Calculated properties

r²SCAN, of the electrons alone, at long wavelengths gives KB<sub>5</sub>C (space group Pm) a refraction index of 2.397 and an optical birefringence of 0.039.

r²SCAN, of the electrons alone, at long wavelengths predicts that NaLiO2 (space group P63/mmc) has a refraction index of 1.588 and an optical birefringence of 0.144.

r²SCAN, of the electrons alone, at long wavelengths predicts that monoclinic silver(I) thiocyanate has a refraction index of 2.100 and an optical birefringence of 0.385.

r²SCAN, of the electrons alone, at long wavelengths gives BaHBO<sub>2</sub> (space group P2<sub>1</sub>/c) a refraction index of 1.744 and an optical birefringence of 0.130.